LiScS2 (R3m)
functional: GGA-PBE
me*: 1.83 m₀